Q: What does DFT (r2SCAN) give for PdCdIn$_{4}$ in P4/mmm?
A: The volume is 24 Å³ per atom.